Calculated properties

formula, case, method, remark, result
Ga in place of one Ti atom 2.2 Å below the TiN(100) surface, -, rev-vdW-DF2, this method missed its lab check on pure metals, "substitutional impurity formation energy (μ_Ga set by gaseous GaH₃ minus 3/2 H₂, μ_Ti by bulk solid Ti) 3.10 eV; seg. energy (ref. like site at depth 4.2 Å, negative favors this site) 0.11 eV"
Ag in place of one Si atom 4.5 Å below the Mo/Si-terminated tetragonal MoSi2(110) surface, -, BEEF-vdW on rescaled rev-vdW-DF2 geometries, "the same calculation in rev-vdW-DF2 missed its lab check on pure metals; run without spin, though it may be magnetic", "substitutional formation energy E_form (Ag supplied by solid silver, Si removed to solid silicon) 3.30 eV"
single substitutional Mg impurity in the surface plane of Ru(101̄1), -, rev-vdW-DF2, this method missed its lab check on pure metals, "substitutional formation energy E_form (Mg supplied by solid magnesium, Ru removed to solid ruthenium) -1.15 eV; seg. energy (ref. like site at depth 4.4 Å, negative favors this site) -1.77 eV"
"Cu_Ti in TiSi(210) (Si/Ti-terminated, site depth 0.8 Å)", lattice parameters b < c < a, r2SCAN+rVV10 on rescaled rev-vdW-DF2 geometries, the same calculation in rev-vdW-DF2 missed its lab check on pure metals, "substitutional formation energy E_form (Cu supplied by solid copper, Ti removed to solid titanium) 2.24 eV; seg. energy (ref. like site at depth 5.1 Å, negative favors this site) -0.87 eV"
Nb substituting for one Cu atom at a depth of 4.1 Å in Cu(111), -, rev-vdW-DF2, this method missed its lab check on pure metals, "substitutional formation energy E_form (Nb supplied by solid niobium, Cu removed to solid copper) 1.23 eV"
Hf in place of one Ti atom 4.6 Å below the Si/Ti-terminated C54-TiSi2(131) surface, axes a < b < c, rev-vdW-DF2, this method missed its lab check on pure metals, "substitutional formation energy E_form (Hf supplied by solid hafnium, Ti removed to solid titanium) 0.33 eV"
single H_Al defect in the first atomic layer of RuAl(110) (Al/Ru termination), "H displaced to one side of the vacant site, energy includes forming the vacancy", BEEF-vdW on rescaled rev-vdW-DF2 geometries, the same calculation in rev-vdW-DF2 missed its lab check on pure metals, "substitution energy of H for Al, H from gaseous ½ H₂, Al returned to solid Al 2.61 eV; seg. energy (ref. like site at depth 4.2 Å, negative favors this site) -1.45 eV"